SbTe$_2$ [P$\bar{3}$m1, No. 164] | r2SCAN+D4 | ρ 6.49 g/cc | energy above the lowest-energy combination of other phases 68 meV/atom | DOS at the Fermi level 0.68 per eV per atom
Cs$_3$Ta(O$_2$)$_4$ [I$\bar{4}$2m, No. 121] | DFT-r2SCAN | ρ 5.13 g/cc | energy above the lowest-energy combination of other phases 102 meV/atom | cohesive energy 4.30 eV/atom
Zr$_3$TlS [Pm$\bar{3}$m, No. 221] | DFT-r2SCAN | ρ 7.54 g/cc | energy above the lowest-energy combination of other phases 343 meV/atom | cohesive energy 4.94 eV/atom | DOS at the Fermi level 1.06 per eV per atom
Fe$_4$Ni [Fmmm, No. 69] | DFT-r2SCAN | ρ 8.15 g/cc | energy above the lowest-energy combination of other phases 37 meV/atom | cohesive energy 4.68 eV/atom | DOS at the Fermi level 0.78 per eV per atom
Cu3Au-type Sc$_3$In | DFT-r2SCAN | ρ 4.48 g/cc | energy above the lowest-energy combination of other phases 17 meV/atom | cohesive energy 3.98 eV/atom | DOS at the Fermi level 0.60 per eV per atom [measured: Sc3In (hexagonal, P63/mmc): density 4.38 g/cm³]
SrGa$_{12}$O$_{19}$ [P6$_3$mc, No. 186] | DFT-r2SCAN | ρ 6.14 g/cc | energy above the lowest-energy combination of other phases -3 meV/atom | cohesive energy 4.98 eV/atom
BaTe$_3$O$_8$ [P4$_2$/m, No. 84] | r2SCAN+rVV10 | ρ 6.51 g/cc | energy above the lowest-energy combination of other phases 5 meV/atom | cohesive energy 4.29 eV/atom
CdCr2Te4 [Fd-3m] | DFT-r2SCAN | ρ 6.07 g/cc | energy above the lowest-energy combination of other phases -2 meV/atom | cohesive energy 2.94 eV/atom
Ge5As2Te8 [P-3m1] | r2SCAN+rVV10 | ρ 6.33 g/cc | energy above the lowest-energy combination of other phases 37 meV/atom | cohesive energy 3.11 eV/atom [measured: density 6.2 g/cm³ (trigonal, direct measurement)]
Pb$_2$Cu(PO$_4$)$_2$ [C2/m, No. 12] | r2SCAN+U | ρ 5.79 g/cc | energy above the lowest-energy combination of other phases 5 meV/atom
MnVSbO$_6$ [P2$_1$/c, No. 14] | r2SCAN+U | ρ 5.38 g/cc | energy above the lowest-energy combination of other phases 44 meV/atom
Fe$_2$Al$_2$Sb$_2$O$_9$ [Pbam, No. 55] | r2SCAN+U | ρ 4.79 g/cc | energy above the lowest-energy combination of other phases 40 meV/atom
Ca$_3$Ag$_4$Ga$_4$ [Immm, No. 71], non-spin-polarized | DFT-r2SCAN | ρ 5.85 g/cc | cohesive energy 3.01 eV/atom | DOS at the Fermi level 0.442 per eV per atom
CdGaAsS [Pmn2$_1$, No. 31] | r2SCAN+rVV10 | ρ 5.08 g/cc | energy above the lowest-energy combination of other phases 11 meV/atom | cohesive energy 3.23 eV/atom
CuNpS$_2$ [P2$_1$/c, No. 14] | DFT-r2SCAN | ρ 7.73 g/cc | energy above the lowest-energy combination of other phases -19 meV/atom | cohesive energy 5.01 eV/atom
SrTiGeO$_5$ [P2$_1$/c, No. 14] | DFT-r2SCAN | ρ 4.67 g/cc | energy above the lowest-energy combination of other phases -18 meV/atom | cohesive energy 5.93 eV/atom
Dy6Ni2Ga [Immm] | DFT-r2SCAN | ρ 8.88 g/cc | energy above the lowest-energy combination of other phases 4 meV/atom | DOS at the Fermi level 0.82 per eV per atom
NdAg₃Te₃ [R-3] | DFT-r2SCAN | ρ 7.04 g/cc | energy above the lowest-energy combination of other phases -1 meV/atom
Li$_6$Au [Cmcm, No. 63] | DFT-PBEsol | ρ 3.12 g/cc | energy above the lowest-energy combination of other phases 14 meV/atom | DOS at the Fermi level 0.38 per eV per atom
HoY3N4 [Pm-3m] | DFT-r2SCAN | ρ 6.95 g/cc | energy above the lowest-energy combination of other phases 1 meV/atom
Sc$_2$SnC [P6$_3$/mmc, No. 194] | DFT-r2SCAN | ρ 5.02 g/cc | energy above the lowest-energy combination of other phases -38 meV/atom | cohesive energy 5.52 eV/atom | DOS at the Fermi level 0.41 per eV per atom
cryolite (Na$_3$AlF$_6$) | r2SCAN+rVV10 | ρ 3.10 g/cc | energy above the lowest-energy combination of other phases -35 meV/atom | cohesive energy 4.68 eV/atom [measured: density 2.97 g/cm³ (α, cryolite)]
Bi$_2$Ga$_4$O$_9$ [Pbam, No. 55] | DFT-r2SCAN | ρ 7.11 g/cc | energy above the lowest-energy combination of other phases -20 meV/atom | cohesive energy 4.57 eV/atom
La3ZnSn2 [Pnma] | r2SCAN+rVV10 | ρ 6.53 g/cc | energy above the lowest-energy combination of other phases 33 meV/atom | cohesive energy 4.33 eV/atom | DOS at the Fermi level 0.40 per eV per atom